We ran r²SCAN on an O atom (bonded to 2 In and 1 Zn at 1.89 to 2.11 Å) in amorphous phase of In-Ga-Zn-O with 3:1:2 cation stoichiometry (defect-free quenched configuration #1) (remark: such values missed their lab check; a learned potential made the glass) and found that its ¹⁷O quadrupolar coupling constant C_Q is 3.38 MHz and its EFG tensor asymmetry is 0.33.
When ZrO2 in the polar orthorhombic Pca2_1 phase ((111) film, ε_biax = 0%, homogeneous ferroelectric switching, layer-swapping path (polar to spacer, spacer to polar)) is calculated with GGA-PBEsol (remark: the same calculation in r2SCAN+rVV10 missed its lab check; real films switch at far lower fields), the intrinsic E_c from the steepest slope of the path (forward) is 10.7 MV/cm and the intrinsic E_c from the steepest slope of the path (backward) is 11.4 MV/cm.